Calculated properties

crystal & symmetry & functional & remark & energy of mixing from Zr2N2Te and Zr2N2S in the P-3m1 structure [meV/atom] \\
\hline
Zr$_{6}$N$_{6}$TeS$_{2}$ & P-31m & mBEEF & doubtful: it includes the strain energy of another functional's geometry & 41.88 \\